| Formula | Case | Functional | Remark | Change in the same atom's O 1s binding energy on introducing the defect [eV] | Initial-state component of the O 1s CLS vs. the same atom in the defect-free cell [eV] | O 1s chemical shift due to final-state effects, relative to the same atom in the defect-free system [eV] |
|---|---|---|---|---|---|---|
| monoclinic HfO2(010) between TiN(001) electrodes | O atom (bonded to 2 Hf at 1.95 to 1.97 Å with an angle of 108°; 2.7 Å from the defect's centre; 4.3 Å into the monoclinic HfO2(010) from the electrode's outer plane) at interstitial O (2.1 Å into the monoclinic HfO2(010) from the electrode's outer plane) in a stack | PBEsol ΔSCF on r2SCAN geometries | atoms' shifts narrowly missed their lab check; one small model of the interface; the stack has a lower, rebuilt form; includes a wider rearrangement of the stack; atoms move off their sites | -0.70 | -0.98 | 0.28 |